At the r²SCAN+rVV10 level, the band of the rock of CH3 bonded to Si (the highest in wavenumber of 3 such; 3 modes per cell) at the reacting site after the step O-H* + SiMe3(NMe2) → O-SiMe3* + HNMe2 on alpha-cristobalite SiO2(101) with mixed OSiMe3/OH termination (2.4 and 2.4 groups/nm², respectively) (1.6 nm² per periodic cell) (remark: one of several forms of this termination; the product may have lower forms) shows a fraction of the band's vibrational character from the assigned motion of 74 %.